Computed values

NiAu$_4$S$_3$ in C2/m | r2SCAN+rVV10 | formation energy -0.06 eV per atom